We ran BEEF-vdW on substitutional iron on the manganese site in CoIr2Mn (P4/mmm, tetragonal) (substitution level 1/8) (remark: doubtful: it includes the strain energy of another functional's geometry) and found that its substitution energy is 0.3 eV. We ran r2SCAN on a neutral gallium vacancy (site 5 of 8) in AsGa8P7 (P1, triclinic) (32-atom host supercell, chemical potentials taken from the elemental phases) and found that its formation energy is 4.7 eV. We ran r2SCAN on Cl substituting for F (3-fold site) in Rb3LuF6 (C2/m) (1 in 18) and found that its substitution energy is 1.8 eV. When Hg substituting for Cd (site 1 of 3) in Cd3SbBr3 (Pm) (1 in 12) is calculated with HSE06, the substitution energy is 0.5 eV. We ran PBEsol on C54 TiSi2 (Fddd) and found that its density of states within about 0.4 eV of the Fermi level is 0.361 states/eV per atom. We ran PBEsol on CoPTe (Pmn21, orthorhombic) and found that its lowest optical phonon at the zone centre (negative if imaginary) is 122.8 cm⁻¹. In the lab, bulk RuSe2 (Pa-3) shows a band gap of 0.9 eV. When a 2D slab of RuSe2 (ruthenium diselenide) (C2/m, monoclinic) (2-layer) is calculated with HSE06+D3, the calculated band gap is 1.3 eV. When a sheet of U4O8Br3Cl is calculated with r2SCAN, the largest spin moment on one atom is 0.857 μB and the energy of mixing from UO2Br and UO2Cl as such sheets is -2.361 meV/atom.